Calculated properties

Cu2 Ga3 Ti3 (P-62m); rev-vdW-DF2 (remark: doubtful: it includes the strain energy of another functional's geometry); E_form -0.30 eV/atom
Be2 Cu1 Sc1 Te4 (I-42m), in the unit cell of Be₂CuGaTe₄; DFT (PBEsol); computed lowest direct band-gap energy E_dir 1.212 eV